{"compound": "amorphous InGaZnO4 of low density (5.24 g/cm³)", "system": "In atom (bonded to 5 O at 2.03 to 2.18 Å), defect-free, quenched sample 4", "method": "HSE06 on r2SCAN geometries", "remark": "such values missed their lab check, which had only other elements; a learned potential made the glass", "indium-115 quadrupolar coupling C_Q [MHz]": -180}
{"compound": "amorphous 2:1:2 indium-gallium-zinc oxide", "system": "In atom (bonded to 5 O and 1 H; to 6 O without the defect; 2.18 Å from the defect) at an O vacancy holding one H (charge +1; as H on metal; the missing O was bonded to 1 In, 1 Ga and 1 Zn; nearest metals Ga at 1.8 Å, Zn at 1.9 Å, In at 2.2 Å, In at 3.5 Å and Ga at 3.5 Å)", "method": "r2SCAN meta-GGA", "remark": "such values missed their lab check, which had only other elements; a learned potential made the glass", "indium-115 quadrupolar coupling C_Q [MHz]": -237, "electric field gradient asymmetry parameter": 0.27}
{"compound": "amorphous 2:1:3 indium-gallium-zinc oxide", "system": "In atom (bonded to 5 O; 2.84 Å from the defect) at interstitial H (charge -1; as a hydroxyl; nearest metals In at 2.5 Å, Zn at 2.7 Å, In at 2.8 Å, In at 2.8 Å and In at 3.1 Å)", "method": "r2SCAN meta-GGA", "remark": "such values missed their lab check, which had only other elements; a learned potential made the glass; it may ionize in a larger cell; metals trap two of the electrons, and in HSE06 such forms are almost never as stable as charge +1; includes a lasting rearrangement of the glass", "indium-115 quadrupolar coupling C_Q [MHz]": 136, "electric field gradient asymmetry parameter": 0.48}
{"compound": "amorphous 4:1:1 indium-gallium-zinc oxide", "system": "In atom (bonded to 5 O; 3.70 Å from the defect) at an O vacancy holding one H (charge +1; as H on metal; the missing O was bonded to 3 In and 1 Zn; nearest metals Zn at 1.9 Å, In at 2.1 Å, In at 2.2 Å, In at 2.4 Å and In at 3.6 Å)", "method": "HSE06 on r2SCAN geometries", "remark": "such values missed their lab check, which had only other elements; a learned potential made the glass", "indium-115 quadrupolar coupling C_Q [MHz]": -229}